First-principles data

Within DFT-HSE06, the (Ga$_{\mathrm{Si}}$ + Ga$_{\mathrm{Si}}$) complex in c-Si (μ$_{tot}$(q = 0) = 0 μB, μ$_{tot}$(q = -1) = 1 μB) (remark: such values missed their lab check) is found to have a relaxation energy (charge 0, from the geometry of charge -1) of 0.24 eV, a Huang Rhys factor (charge 0, from the geometry of charge -1) of 15, an effective phonon energy (charge 0, along the 0/-1 configuration coordinate) of 16 meV, a relaxation energy (charge -1, from the geometry of charge 0) of 0.34 eV, a Huang Rhys factor (charge -1, from the geometry of charge 0) of 15 and an effective phonon energy (charge -1, along the 0/-1 configuration coordinate) of 23 meV.
Within HISS, the (v$_{\mathrm{Si}}$ + H$_{\mathrm{i}}$) complex in α-quartz SiO$_2$ (spin-polarized, total moment 1 μB at charge state -2 and 0 μB at charge state -3, not the lowest-energy structure but a metastable one at charge state -3) (remark: one charge is never the lowest (negative U); an unsure charge correction; such values missed their lab check) is found to have a relaxation energy (charge -2, from the geometry of charge -3) of 1.79 eV and a relaxation energy (charge -3, from the geometry of charge -2) of 2.67 eV.
N on O's site next to interstitial H in β-Ga2O3 in C2/m (on the O site with 3 Ga neighbours at a mean 1.87 Å, net spin 1 μB at charge +1 and 0 μB at charge 0, in a metastable form at charge 0) was studied in DFT-HSE06 (remark: one charge is never the lowest (negative U); such values missed their lab check), where its relaxation energy (charge +1, from the geometry of charge 0) equals 1.09 eV, its Huang Rhys factor (charge +1, from the geometry of charge 0) equals 23, its effective phonon energy (charge +1, along the +1/0 configuration coordinate) equals 41 meV, its relaxation energy (charge 0, from the geometry of charge +1) equals 1.12 eV, its Huang Rhys factor (charge 0, from the geometry of charge +1) equals 23 and its effective phonon energy (charge 0, along the +1/0 configuration coordinate) equals 43 meV.
Within DFT-HSE06, the (As$_{\mathrm{Si}}$ + H$_{\mathrm{i}}$) complex in 4H-SiC (Si site with quasi-cubic stacking, spin magnetic moments of 1 μB in the +1 charge state and 0 μB in the 0 charge state, with the 0 state in a metastable atomic configuration) (remark: one charge is never the lowest (negative U); such values missed their lab check) is found to have a relaxation energy (charge +1, from the geometry of charge 0) of 0.61 eV, a Huang Rhys factor (charge +1, from the geometry of charge 0) of 12, an effective phonon energy (charge +1, along the +1/0 configuration coordinate) of 47 meV, a relaxation energy (charge 0, from the geometry of charge +1) of 0.62 eV, a Huang Rhys factor (charge 0, from the geometry of charge +1) of 11 and an effective phonon energy (charge 0, along the +1/0 configuration coordinate) of 50 meV.